Within RPBE//rev-vdW-DF2, the reaction Ta((CH3)3CN)(NH)* → Ta((CH3)3CN)* + NH* on N-terminated ε-TaN(10-11) (remark: this method puts whole depositions too far uphill) is found to have a ΔE_r (each adsorbed species calculated separately) of 0.43 eV.

An O atom (bonded to 2 Si at 1.61 to 1.64 Å with an angle of 137°; 2.6 Å from the defect's centre; 5.4 Å into the amorphous SiO2 from the interface) at an O vacancy (charge 0; 4.7 Å into the amorphous SiO2 from the interface) in a stack of SiO₂ layer on the (110) surface of silicon was studied in PBEsol ΔSCF on HSE06 geometries (remark: atoms' shifts narrowly missed their lab check; one small model of the interface), where its O 1s CLS vs. the same atom with the defect absent equals -0.29 eV, its O 1s ΔBE, initial-state part (with defect minus without, same atom) equals -0.05 eV and its final-state component of the O 1s CLS vs. the same atom in the defect-free cell equals -0.24 eV.